Simulation summary

r2SCAN predicts that HfMoSn2S8 (C2/m) (biaxial ε_∥ = +0.8%, (001) plane) has a longest center-to-vertex distance in the Hf coordination polyhedron of 2.552 angstrom and a strain along the (001) plane normal of -0.324 %.